zinc-blende GaP [F-43m], +2.4% biaxial strain in the (001) plane, other dimensions held; DFT (PBE) (remark: doubtful); static εr: 13.9; vs experimental value: unstrained GaP (cubic, F-43m): static permittivity = 11.1
stishovite (SiO2) [P42/mnm], +1.5% uniaxial strain along [110]; DFT (PBEsol); static εr: 11.2; vs experimental value: unstrained SiO2 (amorphous, fused quartz): static permittivity = 3.9 (at 1 MHz)
thenardite (Na2SO4) [Fddd]; PBE+D3(BJ); static εr: 5.4; vs experimental value: static permittivity = 7.9 (298 K)
Al2PAs [R3m], +3.6% shear strain between [0001] and [1-100]; DFT (PBEsol); static εr: 11.1
ZrCl4 [P2/c], -2.4% uniaxial strain along [100]; PBE+D3(BJ); static εr: 6.1
TiO2 [P3221]; DFT (PBEsol); static εr: 8.1; vs experimental value: TiO2 (rutile, P42/mnm): static permittivity = 85 (microwave substrate)
CdZnTe2 [P3m1]; DFT (PBEsol) (remark: doubtful); static εr: 11.6
fluorite-type SrCl2 [Fm-3m], -2% biaxial strain in the (001) plane; DFT (PBEsol); static εr: 7.3; vs experimental value: unstrained SrCl2 (fluorite, Fm-3m): static permittivity = 9.2 (298 K)
CsLiO [Cmcm]; DFT (PBEsol); static εr: 10.3
ScGaGeSiO7 [P1], -3% biaxial strain in the (001) plane, other dimensions held; DFT (PBEsol); static εr: 10.9
wurtzite AlP [P63mc], +1% uniaxial strain along [11-20]; DFT (PBEsol); static εr: 10.7; vs experimental value: unstrained AlP (F-43m): static permittivity = 9.8 (300 K)
cubic PbF2; DFT (PBEsol); static εr: 27.4; vs experimental value: static permittivity = 29 (fluorite, single crystal, 298 K)